Simulation summary

* short-circuited IrO$_{2}$(110)/P4mm-PbTiO$_{3}$(001)/IrO$_{2}$(110) heterostructure with O-terminated IrO$_{2}$ at both interfaces, 11 cation planes thick, ending in PbO, rutile IrO2 strained to fit the film, single domain: PBEsol with a finer k-mesh on r2SCAN+rVV10 geometries (remark: the same calculation in HSE06 missed its lab check; an electrode reconstructed; an interface reacted) electron injection barrier at the electrode from which the polarization points away 1.08 eV, n-type Schottky barrier with polarisation pointing towards the interface 0.74 eV, depth of the valence-band maximum below the electrode Fermi level (P away from the interface) 0.60 eV, hole Schottky barrier height with polarization pointing toward the interface 0.94 eV
* a shorted capacitor of polar (Pca21) Hf0.5Zr0.5O2 (111) between Rh(111) electrodes, 6 cation planes thick, ordered alloy, fcc Rh strained to fit the film, abrupt single-domain model, polarization counted from cubic fluorite, with 1/2 O removed and 1/2 N added for each outermost cation at its top interface, polarized toward the top interface: PBEsol on r2SCAN+rVV10 geometries (remark: the same calculation in HSE06 missed its lab check) electron injection barrier at the electrode from which the polarization points away 1.73 eV, n-type Schottky barrier with polarisation pointing towards the interface 1.49 eV, depth of the valence-band maximum below the electrode Fermi level (P away from the interface) 2.29 eV, hole Schottky barrier height with polarization pointing toward the interface 2.53 eV
* w-Al$_{0.67}$Sc$_{0.33}$N(0001) capacitor (W(110) electrodes, shorted, V = 0), 8 cation planes thick, ordered alloy with zigzag chains of the rarer cation, bcc W strained to fit the film, abrupt single-domain model, with 1/3 N added for each outermost cation at its top interface, polarized toward the top interface: LDA on r2SCAN+rVV10 geometries (remark: the same calculation in HSE06 missed its lab check) electron injection barrier at the electrode from which the polarization points away 0.70 eV, n-type Schottky barrier with polarisation pointing towards the interface 1.27 eV, depth of the valence-band maximum below the electrode Fermi level (P away from the interface) 2.11 eV, hole Schottky barrier height with polarization pointing toward the interface 1.54 eV
* shorted capacitor of monoclinic (P21/c) Hf0.5Zr0.5O2 (001) between Ni(001) electrodes, 8 cation planes thick, ordered alloy, clamped to the polar phase's lattice, twofold axis a along the polar phase's long axis, fcc Ni strained to fit the film, abrupt single-domain model: PBEsol on r2SCAN+rVV10 geometries (remark: the same calculation in HSE06 missed its lab check) Φ$_{Bn}$ averaged over both interfaces 1.06 eV, mean VBO of the two electrode interfaces (E$_{F}$ − E$_{V}$) 2.74 eV
* a shorted capacitor of polar (Pca21) ZrO2 (001) between Mo(110) electrodes, 8 cation planes thick, bcc Mo strained to fit the film, abrupt single-domain model, polarization counted from cubic fluorite, with 1/2 O removed and 1/2 N added for each outermost cation at its top interface, polarized away from the top interface: RPBE on r2SCAN+rVV10 geometries (remark: the same calculation in HSE06 missed its lab check) electron injection barrier at the electrode from which the polarization points away 1.12 eV, n-type Schottky barrier with polarisation pointing towards the interface 1.20 eV, depth of the valence-band maximum below the electrode Fermi level (P away from the interface) 2.82 eV, hole Schottky barrier height with polarization pointing toward the interface 2.74 eV
* short-circuited metal-ferroelectric-metal capacitor with (001)-oriented Pca21 Hf$_{0.5}$Zr$_{0.5}$O$_{2}$ and RuAl(110) electrodes, 8 cation planes thick, ordered alloy, CsCl-type RuAl strained to fit the film, abrupt single-domain model, polarization counted from cubic fluorite, with 1/2 O removed for each outermost cation at its top interface, polarized toward the top interface: PBEsol with a finer k-mesh on r2SCAN+rVV10 geometries (remark: the same calculation in HSE06 missed its lab check) electron injection barrier at the electrode from which the polarization points away 1.42 eV, n-type Schottky barrier with polarisation pointing towards the interface 1.41 eV, depth of the valence-band maximum below the electrode Fermi level (P away from the interface) 2.63 eV, hole Schottky barrier height with polarization pointing toward the interface 2.65 eV
* orthorhombic (Pca2_1) Hf$_{0.5}$Zr$_{0.5}$O$_{2}$(001) ferroelectric capacitor with Mo(110) electrodes at zero bias, bcc Mo strained to fit an ordered-alloy film of 8 cation layers, sharp interfaces, single domain, P defined relative to cubic fluorite, top-electrode interface with 100% Sc substitution in the outermost cation layer and 1/2 O removed per substituent, poled away from the top electrode: TASK on r2SCAN+rVV10 geometries (remark: the same calculation in HSE06 missed its lab check) electron injection barrier at the electrode from which the polarization points away 2.89 eV, n-type Schottky barrier with polarisation pointing towards the interface 1.81 eV, depth of the valence-band maximum below the electrode Fermi level (P away from the interface) 2.42 eV, hole Schottky barrier height with polarization pointing toward the interface 3.50 eV
* metal-ferroelectric-metal stack of (001)-oriented Pca2_1 Hf$_{0.5}$Zr$_{0.5}$O$_{2}$ and Cu(001) electrodes at zero bias, monodomain ordered-alloy ferroelectric 8 cation layers thick, fcc Cu constrained to its in-plane lattice, abrupt interfaces, polarization with respect to Fm-3m fluorite: HSE06 band edges on the r2SCAN+rVV10 line-up (remark: this method missed its lab check) electron injection barrier at the electrode from which the polarization points away 2.19 eV, n-type Schottky barrier with polarisation pointing towards the interface 2.54 eV, depth of the valence-band maximum below the electrode Fermi level (P away from the interface) 3.57 eV, hole Schottky barrier height with polarization pointing toward the interface 3.21 eV
* a shorted capacitor of tetragonal (P4mm) BaTiO3 (001) between Ru-ended RuAl(001) electrodes, 17 cation planes thick, ending in BaO, CsCl-type RuAl strained to fit the film, abrupt single-domain model: PBEsol in Quantum ESPRESSO on r2SCAN+rVV10 geometries (remark: the same calculation in HSE06 missed its lab check; the electrode is strained by up to 5.9%; carriers spilled into the film in r2SCAN+rVV10, so barriers and fields reflect a pinned band edge, not the interface; electrons in the film probably pin an interface's barrier) electron injection barrier at the electrode from which the polarization points away -0.01 eV, n-type Schottky barrier with polarisation pointing towards the interface -0.21 eV, depth of the valence-band maximum below the electrode Fermi level (P away from the interface) 1.83 eV, hole Schottky barrier height with polarization pointing toward the interface 2.03 eV
* ferroelectric o-phase (Pca21) Hf$_{0.5}$Zr$_{0.5}$O$_{2}$ (001) layer between two grounded Ti-terminated TiN (111) contacts, t = 8 cation planes, cation-ordered alloy, rock-salt TiN strained to lattice-match the film, sharp single-domain model, P measured from the cubic fluorite phase, Al substituted for the electrode metal in its first plane at the top interface, P directed toward the top interface: HSE06 band edges on the r2SCAN+rVV10 line-up (remark: this method missed its lab check; electrons in the film probably pin an interface's barrier; the film became distorted at an interface) electron injection barrier at the electrode from which the polarization points away 1.41 eV, n-type Schottky barrier with polarisation pointing towards the interface 0.69 eV, depth of the valence-band maximum below the electrode Fermi level (P away from the interface) 4.35 eV, hole Schottky barrier height with polarization pointing toward the interface 5.07 eV
* ZrO$_{2}$(001) thin-film capacitor (polar Pca21 phase, LaO-terminated LaNiO$_{3}$(001) electrodes, short-circuited), 8 cation planes, electrodes of cubic perovskite LaNiO$_{3}$ strained to the film lattice, abrupt interfaces and one polar domain, P referenced to centrosymmetric cubic fluorite: PBEsol on r2SCAN+rVV10 geometries (remark: the same calculation in HSE06 missed its lab check; the electrode is strained by up to 5.7%; an electrode reconstructed) electron injection barrier at the electrode from which the polarization points away 2.48 eV, n-type Schottky barrier with polarisation pointing towards the interface 2.14 eV, depth of the valence-band maximum below the electrode Fermi level (P away from the interface) 1.33 eV, hole Schottky barrier height with polarization pointing toward the interface 1.67 eV
* wurtzite Zn$_{0.67}$Mg$_{0.33}$O(0001) film sandwiched between Si-terminated CoSi$_{2}$(111) electrodes under short-circuit conditions, 8 cation planes thick, ordered alloy with zigzag chains of the rarer cation, fluorite-type CoSi2 strained to fit the film, single domain: RPBE on r2SCAN+rVV10 geometries (remark: the same calculation in HSE06 missed its lab check; an electrode reconstructed; an interface reacted; a band edge is near the Fermi level in r2SCAN+rVV10, so carriers may spill into the film) electron injection barrier at the electrode from which the polarization points away -0.35 eV, n-type Schottky barrier with polarisation pointing towards the interface 0.02 eV, depth of the valence-band maximum below the electrode Fermi level (P away from the interface) 2.18 eV, hole Schottky barrier height with polarization pointing toward the interface 1.81 eV